Simulation summary

We ran Boltzmann equation in the hybrid HSE06 on Ga2SnTe (I-42d, #122) and found that its HSE06 BTE fraction of phonon thermal conductivity arising from intermode tunneling at 300 K is 2.00 %, its ratio of maximum to minimum directional lattice thermal conductivity at 300 K from the Boltzmann transport equation with HSE06 is 1.14, its lattice thermal conductivity along the least conductive direction at 300 K (BTE, HSE06) is 7.67 W m-1 K-1, its average phonon broadening relative to mode frequency at 300 K from the BTE with the HSE06 hybrid functional is 1.20 % and its directionally averaged HSE06 κL at 300 K is 8.4 W m-1 K-1. When M'-yttrium tantalate (P2/c, #13) is calculated with Boltzmann equation in the hybrid HSE06, the HSE06 BTE fraction of phonon thermal conductivity arising from intermode tunneling at 300 K is 6.05 %, the ratio of maximum to minimum directional lattice thermal conductivity at 300 K from the Boltzmann transport equation with HSE06 is 1.81, the lattice thermal conductivity along the least conductive direction at 300 K (BTE, HSE06) is 3.88 W m-1 K-1, the average phonon broadening relative to mode frequency at 300 K from the BTE with the HSE06 hybrid functional is 2.00 % and the directionally averaged HSE06 κL at 300 K is 5.73 W m-1 K-1. When ScGaN2 (Pmc21, #26) is calculated with Boltzmann equation in the hybrid HSE06, the HSE06 BTE fraction of phonon thermal conductivity arising from intermode tunneling at 300 K is 0.00 %, the ratio of maximum to minimum directional lattice thermal conductivity at 300 K from the Boltzmann transport equation with HSE06 is 1.36, the lattice thermal conductivity along the least conductive direction at 300 K (BTE, HSE06) is 37.00 W m-1 K-1, the average phonon broadening relative to mode frequency at 300 K from the BTE with the HSE06 hybrid functional is 0.70 % and the directionally averaged HSE06 κL at 300 K is 45.8 W m-1 K-1. We ran Boltzmann equation in the hybrid HSE06 on CdAl4As4S (R3m, #160) and found that its HSE06 BTE fraction of phonon thermal conductivity arising from intermode tunneling at 300 K is 0.00 %, its ratio of maximum to minimum directional lattice thermal conductivity at 300 K from the Boltzmann transport equation with HSE06 is 2.91, its lattice thermal conductivity along the least conductive direction at 300 K (BTE, HSE06) is 8.68 W m-1 K-1, its average phonon broadening relative to mode frequency at 300 K from the BTE with the HSE06 hybrid functional is 0.50 % and its directionally averaged HSE06 κL at 300 K is 19.74 W m-1 K-1. When Y2Sc2Hg2O (I4/mmm, #139) is calculated with Boltzmann equation in the hybrid HSE06, the HSE06 BTE fraction of phonon thermal conductivity arising from intermode tunneling at 300 K is 1.50 % and the average phonon broadening relative to mode frequency at 300 K from the BTE with the HSE06 hybrid functional is 1.39 %. We ran Boltzmann equation in the hybrid HSE06 on MnZr2Se4 (C2/m, #12) and found that its HSE06 BTE fraction of phonon thermal conductivity arising from intermode tunneling at 300 K is 8.20 % and its average phonon broadening relative to mode frequency at 300 K from the BTE with the HSE06 hybrid functional is 2.97 %. We ran Boltzmann equation in the hybrid HSE06 on TiSn2O6 (P42/mnm, #136) and found that its HSE06 BTE fraction of phonon thermal conductivity arising from intermode tunneling at 300 K is 2.73 %, its κL,max/κL,min (HSE06, 300 K) is 1.22, its smallest eigenvalue of the HSE06 κl tensor at 300 K is 17.16 W m-1 K-1, its mode-averaged phonon linewidth normalized by frequency at 300 K with the HSE06 hybrid functional is 1.5 % and its average lattice thermal conductivity at 300 K from the Boltzmann transport equation (HSE06) is 18.42 W m-1 K-1. When CoSn(BO3)2 (R-3) is calculated with Boltzmann equation in the hybrid HSE06, the HSE06 BTE fraction of phonon thermal conductivity arising from intermode tunneling at 300 K is 1.75 % and the average phonon broadening relative to mode frequency at 300 K from the BTE with the HSE06 hybrid functional is 1.02 %.